DFT results

| crystal | symmetry | functional | calculated E_g [eV] |
|---|---|---|---|
| Ca2PtO4 | Imma | HSE06 | 2.72 |